DFT results

crystal	symmetry	system	functional	remark	result
Ge3 S2 Se2 Sn1	-	2D sheet	GGA-PBEsol	-	formation energy -0.26 eV/atom
HfTaN2 (hafnium tantalum nitride)	P-6m2, No. 187	at 8 GPa	LDA	-	density of states within about 0.2 eV of the Fermi level 0.303 states/eV per atom; mean Fermi velocity 5.168 10⁵ m/s
ZrSSe	-	sheet, +3% biaxial strain in its plane	rSCAN	-	mean electron effective mass 0.61 m_e
zirconium disulfide	-	2D sheet	GGA-PBEsol	-	mean distance to the nearest neighbour 2.568 Å; height between the outermost atoms 3.134 Å; lattice constant a 3.524 Å; mean distance from the S site to its 3 nearest neighbours 2.568 Å
Cu1 Ge1 O2	P4/nmm, No. 129	-	r²SCAN	-	density of states within about 0.2 eV of the Fermi level 0.271 states/eV per atom
Nb-Mo-Ru compound NbMoRu2	P4/mmm, No. 123	+0.75% biaxial strain in the (100) plane	GGA-PBEsol	-	density of states within about 0.2 eV of the Fermi level 1.108 states/eV per atom; energy relative to the unstrained cell 2.463 meV/atom; mean in-plane stress, positive in tension 3.413 GPa
VFe2Al	Fm-3m	-	GGA-PBEsol	doubtful	density of states within about 0.2 eV of the Fermi level 0.096 states/eV per atom
ordered In0.5Ga0.5Se	P4/mmm, No. 123	+4.5% biaxial strain in the (001) plane, other dimensions held	GGA-PBEsol	-	calculated band gap 0.00 eV
ordered Cd0.25Zn0.75O	Cm, No. 8	-	SevenNet-0 (machine-learned potential)	-	bulk modulus 122 GPa
C1 N1 Zr2	P4/mmm, No. 123	+1.5% uniaxial strain along [100]	GGA-PBEsol	-	density of states at the Fermi level 0.243 states/eV per atom; mean Fermi velocity 7.940 10⁵ m/s; energy relative to the unstrained cell 3.480 meV/atom; uniaxial stress, positive in tension 6.071 GPa
Ca-Cu compound CaCu5	F-43m, No. 216	-	GGA-PBE	-	volume 14.9 Å³/atom
Pt3NiAl4	R3	-0.5% biaxial strain in the (0001) plane	EAM (force field)	-	lowest optical phonon at the zone centre (negative if imaginary) 51.61 cm⁻¹
Cs2SnCdI6 (cesium tin cadmium iodide)	P4/m, No. 83	+1.5% biaxial strain in the (100) plane	GGA-PBE	-	volume 46.8 Å³/atom
Sr2HfRuO6 (strontium hafnium ruthenium oxide)	I4/m, No. 87	-	GGA-PBE	-	density of states within about 0.2 eV of the Fermi level 0.263 states/eV per atom; spin polarisation near the Fermi level -98.46 %; largest spin moment on one atom 1.451 μB
thortveitite-type scandium disilicate	-	-	LDA	-	mean electron effective mass 1.96 m_e
LaScAl2O6	I-42m	-	r²SCAN	-	density 5.449 g/cm³; mean distance to the nearest neighbour 1.975 Å; lattice constant a 5.224 Å; lattice constant c 7.454 Å; mean distance from the Sc site to its 4 nearest neighbours 2.188 Å